According to HSEsol, AuCu2SbS4 (space group I-42m) (+2% uniaxial strain along [001], other dimensions held) (remark: doubtful) has a theoretical band gap of 0.5 eV.
At the OFR2 level, NbOCl2Br (space group C2/m) (at 8 GPa) shows a theoretical band gap of 2.0 eV.
According to LDA, LiMn2IO6 (space group R3) has a theoretical band gap of 0.6 eV.
At the r2SCAN+SOC level, In6PSb5 (space group C222) (P = 2 GPa) (remark: doubtful: the gap is so narrow that the bands may be crossed or inverted) shows a theoretical band gap of 0.1 eV.
At the AM05 level, ZrNi5As (space group P4/mmm) (in the ZrPd5As lattice) shows a theoretical band gap of 0.0 eV.
According to r²SCAN, Sc2NaCuO4 (space group R-3m) (2 + 2 superlattice) has a theoretical band gap of 0.7 eV.
At the r²SCAN level, Ag6TeSe6 (space group R-3m) shows a theoretical band gap of 0.0 eV.
At the HSE level, tetragonal PbTiO3 (space group P4mm) shows a theoretical band gap of 3.0 eV.
At the GGA-PBEsol level, Ge5Si (space group I-4m2) shows a theoretical band gap of 0.3 eV.
At the DD-RSH-CAM level, Al3AsSb2 (space group I-4m2) ((001) plane strained biaxially by -1.2%) shows a theoretical band gap of 1.5 eV.
At the optB86b-vdW level, PbLu2O4 (space group Cmcm) shows a theoretical band gap of 2.5 eV.
At the HSE06+D3(BJ) level, In4Se5S (space group Cm) shows a theoretical band gap of 1.1 eV.